{"compound": "zirconium nickel silicide ZrNi2Si2", "space_group": "I4/mmm", "system": "Ag dopant on a Ni site (AgNi), 1 in 10", "method": "DFT (r2SCAN)", "substitution energy [eV]": 2.09}
{"compound": "intermetallic ScPd", "space_group": "Cmcm", "system": "(001) slab, 8.9 Å film", "method": "DFT (r2SCAN)", "mean distance to the nearest neighbour [Å]": 2.690, "distance between the film's outermost nuclei [Å]": 6.531, "shortest distance between two atoms [Å]": 2.677}